Simulation summary

[PBEsol on r2SCAN+rVV10 geometries] a shorted capacitor of tetragonal (P4mm) BaTiO3 (001) between Rh-ended RhAl(001) electrodes, 16 cation planes thick, ending in TiO2 below and BaO above, CsCl-type RhAl strained to fit the film, abrupt single-domain model, polarized toward the top interface (remark: the same calculation in HSE06 missed its lab check; the electrode is strained by up to 5.7%; a band edge may be pinned at the Fermi level): Φn (P pointing away from the interface) = 0.22 eV, Φn (P pointing toward the interface) = 0.40 eV, Schottky barrier for holes ΦBp (P away from the contact) = 1.60 eV, EF − EV at the interface that the polarisation points towards = 1.43 eV
[HSE06 band edges on the r2SCAN+rVV10 line-up] (0001)-oriented wurtzite GaN between shorted (111)-oriented rhodium electrodes, 8 cation layers thick, fcc Rh strained to match the film, abrupt interfaces, single domain (remark: this method missed its lab check; in GaN, electron barriers came out too high and hole barriers too low): Φn (P pointing away from the interface) = 1.64 eV, Φn (P pointing toward the interface) = 1.81 eV, Schottky barrier for holes ΦBp (P away from the contact) = 1.61 eV, EF − EV at the interface that the polarisation points towards = 1.44 eV
[HSE06 band edges on the r2SCAN+rVV10 line-up] a shorted capacitor of tetragonal (P4mm) PbTiO3 (001) between Rh-ended RhAl(001) electrodes, 17 cation planes thick, ending in TiO2, CsCl-type RhAl strained to fit the film, abrupt single-domain model (remark: this method missed its lab check; the electrode is strained by up to 7.8%; carriers spilled into the film in r2SCAN+rVV10, so barriers and fields reflect a pinned band edge, not the interface): Φn (P pointing away from the interface) = 1.26 eV, Φn (P pointing toward the interface) = 0.16 eV, Schottky barrier for holes ΦBp (P away from the contact) = 1.64 eV, EF − EV at the interface that the polarisation points towards = 2.74 eV
[PBEsol on r2SCAN+rVV10 geometries] hexagonal wurtzite Al₀.₆₇Sc₀.₃₃N(0001) slab between the Ti-terminated (111) surfaces of two TiN electrodes shorted together, 8 cation planes thick, ordered alloy with zigzag chains of the rarer cation, at -2% biaxial strain, rock-salt TiN strained to fit the film, abrupt single-domain model (remark: the same calculation in HSE06 missed its lab check; the electrode is strained by up to 7.5%): Φn (P pointing away from the interface) = 0.72 eV, Φn (P pointing toward the interface) = 1.81 eV, Schottky barrier for holes ΦBp (P away from the contact) = 2.42 eV, EF − EV at the interface that the polarisation points towards = 1.34 eV